Computed values

Crystal  Symmetry  Functional  Fermi-level density of states g(EF) in the presence of SOC [per eV per atom]
HfAgAuZn  F-43m  r²SCAN  0.34